First-principles data

crystal; space group; case; functional; remark; result
Nb3V5; Cmmm; -; r²SCAN; -; "density 7.31 g/cm³; energy above competing phases 86 meV/atom; cohesive energy 5.30 eV/atom; states at Fermi level 1.22 per eV per atom"
Ag2GeHgSe2Te2; C2; -; r²SCAN+rVV10; -; volume 28.4 Å³ per atom
Hf2Ti3Si4; P21/c; (100) surface; r²SCAN; -; surface energy 2.07 J/m²
CoNi5Y2; R3m; neutral missing Y atom; r²SCAN; -; change of the net moment by a vacancy 1.82 μB
Ca2V2O7; P21/c; (010) surface, on: cation; r²SCAN; -; "adsorption energy of H2O on a metal or metalloid ion -1.07 eV; adsorption energy of NH3 on a metal or metalloid ion -1.00 eV; adsorption energy of H2O on a metal or metalloid ion less that of NH3 -0.07 eV"
BiLa3Se6; Pnnm; -; r²SCANh; -; volume 28.4 Å³ per atom
GaIr6O36Y17; P1; -; r²SCANh; -; calculated band gap 3.40 eV
Sr7SnTa32O88; P312; -; r²SCAN; -; magnetic moment 0.00 μB per atom
S2Sc4Te(10-17) surface; R-3m; -; r²SCAN; on (10−17), next to Sc; "barrier to splitting adsorbed H2 in r2SCAN 0.06 eV; energy of H2's fragments side by side in r2SCAN -2.37 eV; transition-state energy for splitting H2 in r2SCAN -0.12 eV"
Cu2SSiTe2; Imm2; -; r²SCAN+rVV10, for its lowest face; -; "surface energy 0.28 J/m²; ionisation energy of the face 4.92 eV"
MgP2; Pna21; Hf atom occupying a P lattice site; r²SCAN, against HSE06's band edges; -; "defect's donor level, below the conduction-band bottom 0.28 eV; defect's deepest level, from the nearer band edge 0.28 eV"
HgPd23Sb12Te12; R3; -; r²SCAN; -; magnetic moment 0.00 μB per atom
AlMgY(0001) surface; P-62m; -; r²SCAN; -; surface energy 1.37 J/m²
AlCu2GaTe4(102) surface; I-42m; -; the study of adsorption in HSE06+D4 (starting from r²SCAN+rVV10's structures); -; "adsorption energy of O by HSE06+D4 0.77 eV; adsorption energy of S by HSE06+D4 0.04 eV; adsorption energy of O less that of S by HSE06+D4 0.731 eV"
ZnIn2GeO6; R3; -; r²SCAN; -; "electronic permittivity 4.31; lowest optical vibration at Γ 110 cm⁻¹; highest vibration at Γ, with the longitudinal shift 669 cm⁻¹"
Ga4O8Sn; C2/m; -; G0W0 with spin-orbit coupling; -; calculated band gap 4.80 eV